Computed values

PtSc4Te (P2_1/m) / r2SCAN / atomic volume: 21.9 Å3/atom
CsZnP (P63/mmc) / r2SCAN / mass density: 4.48 g/cc / E_hull (compound itself excluded from the hull): -69 meV/atom / cohesion energy: 2.38 eV/atom
Zn3Ba2As2O2 (I4/mmm) / HSE06 / formation energy per atom: -1.38 eV/atom
BaNiF6 (R-3m) / r2SCAN / magnetic moment per atom: 0.00 μ_B/atom
manganese metasilicate (C2/c) / r2SCAN+U+rVV10 / formation energy per atom: -2.69 eV/atom; vs measured: MnSiO3 (rhodonite, P-1): formation enthalpy = -315.6 kcal/mol (298 K)
NbNa2I6 (R-3) / r2SCAN+rVV10 / interlayer sliding barrier: 1.89 meV/Å^2 / barrier height for layer gliding (at the higher-barrier gap where there are two): 1.89 meV/Å^2
hafnium pentatelluride (Cmcm) / r2SCAN+rVV10 / G-modulus: 13 GPa / modulus of elasticity in tension: 33 GPa
Sb4Te5Se (P2/m) / r2SCAN+rVV10 / magnetic moment per atom: 0.00 μ_B/atom
MoTa5 (P4/mmm) / r2SCAN+rVV10 / mass density: 15.90 g/cc / E_hull (compound itself excluded from the hull): 15 meV/atom / cohesion energy: 8.02 eV/atom / total density of states (TDOS) at EF: 1.04 per eV per atom
KCu11P4O16 (Cm) / r2SCANh / magnetic moment per atom: 0.00 μ_B/atom
Rh3NbTa2 (Pmma), (011) face / r2SCAN / surface energy per unit area: 2.49 J m-2
Al3NiZr2 (R-3m), (11-20) face / r2SCAN+rVV10 / surface energy per unit area: 2.17 J m-2
Ca4Sb2S (I-42d), (001) face / r2SCAN+rVV10 (remark: perhaps lowered by a distortion) / surface energy per unit area: 0.79 J m-2
ZnAlAsS (R3m) / r2SCAN / orientationally averaged coefficient of linear thermal expansion αL at room temperature from fully quasiharmonic r²SCAN calculations: 6.9 ppm/°C / percentage of the positive CTE contribution offset by negative-Grüneisen modes at room temperature (r2SCAN): 8 %
ZnTm8Pb15Sb8O48 (P1), (011) face / r2SCAN / surface energy per unit area: 0.84 J m-2
AuBiO2 (R-3m) / r2SCAN / atomic volume: 18.4 Å3/atom